First-principles data

rVV10 run on Al4TeSeS2 (R3m) finished: C13 = 12.15 GPa, C33 = 37.06 GPa, C44 = 7.87 GPa, Poisson's ratio νH in the Hill approximation = 0.270